According to r²SCAN+rVV10, BiNa2SbSe4 (space group P2/m) has an E_f of -0.8 eV atom⁻¹. According to r2SCAN, zinc chromate (space group Cmcm) has an E_f of -1.8 eV atom⁻¹. At the r²SCAN+rVV10 level, AsFeMnTe (space group Pmm2) shows an E_f of -0.1 eV atom⁻¹. According to r²SCAN+rVV10, SnCl2F2 (space group I4/mmm) has an E_f of -2.0 eV atom⁻¹.